Computed values

At the GGA-PBE level, a TaTiRu$_{2}$(110) slab (P4/mmm, No. 123) (8.7 Å slab) (remark: doubtful) shows a DOS within ~0.2 eV of E$_{F}$ of 0.723 states/eV per atom.

According to GGA-PBE, a (110) film of PtAu (about 12 Å thick ({100} on the underlying cubic axes)) has a DOS within ~0.2 eV of E$_{F}$ of 0.922 states/eV per atom.

According to GGA-PBEsol, a PtPd$_{3}$Ni$_{2}$Si$_{3}$(010) slab (Amm2, No. 38) (15.8 Å slab) has a DOS within ~0.2 eV of E$_{F}$ of 0.288 states/eV per atom.

At the GGA-PBEsol level, a TaSi$_{2}$(100) slab (I4/mmm, No. 139) (9.8 Å slab) shows a DOS within ~0.2 eV of E$_{F}$ of 0.635 states/eV per atom.